DFT results

At the ωB97X-D3(BJ) level, the transition state of the gas-phase ligand exchange Ni(Me-amd)2 + SiH2Cl2 → Ni(Me-amd)Cl + SiH2ClN(C(CH3)(NCH3))(CH3) (singlet path; Me-amd: N,N'-dimethylacetamidinate) (remark: spin-contaminated) shows an interatomic distance R(Ni-N) of the cleaving bond of 1.99 Å, a Mayer bond order of the breaking Ni–N bond of 0.64, an interatomic distance R(Si-Cl) of the cleaving bond of 2.62 Å, a Mayer bond order of the breaking Si–Cl bond of 0.42, a length of the forming Ni–Cl bond of 2.36 Å and a Mayer's bond order for the nascent nickel-chlorine bond of 0.50.